Computed values

At the r²SCAN+rVV10 level, the reaction O-Sn(NMe2)3* + O3 → O-Sn(NMe2)2(NMeCH2-OOOH)* (oxidant's insertion; following O-H* + Sn(NMe2)4 → O-Sn(NMe2)3* + HNMe2; the grafted Sn is bonded to one O of the surface) on hydroxylated (101) surface of α-cristobalite SiO2, 4.9 OH nm⁻², all single silanols (slab model with a 1.63 nm² lateral cell) (remark: an electron probably moves on adsorption; the surface has already gained unpaired spins) shows a zero-point correction to the activation barrier (from the adsorbed state) of -0.14 eV and a zero-point correction to the adsorption energy before reaction of 0.05 eV. At the r²SCAN+rVV10 level, the reaction SiHCl3(g) → SiHCl2* + Cl* (dissociative adsorption) at two top atoms that surface each other across a trough (bare Si and bare Si) on otherwise H-covered Si(110) (1.25 nm² cell) shows a zero-point correction to the activation barrier (from the adsorbed state) of -0.01 eV, a zero-point correction to the transition-state energy (relative to the separated reactants) of -0.01 eV, a zero-point correction to the adsorption energy before reaction of 0.00 eV and a zero-point correction to the reaction energy (from the separated reactants to the product) of 0.03 eV. At the r²SCAN+rVV10 level, the etch step F2(g) → F (on a further Ge) + F (on a further Si), with the surface's Ge-Si parted (the first reaction of F2 near the Si-Ge back bond of (*Ge)SiF3; once the site has reacted with 2 F2) on 2×1-reconstructed Si0.5Ge0.5(100) surface, one F per dimer atom (at a site where one Ge atom starts bonded to Si at 2.36, Ge at 2.43, Ge at 2.44, Ge at 2.45 Å, 1.22 nm² cell) (remark: one random arrangement of the alloy; the saddle may be that of another motion) shows a zero-point correction to the activation barrier (from the adsorbed state) of -0.01 eV and a zero-point correction to the transition-state energy (relative to the separated reactants) of 0.01 eV.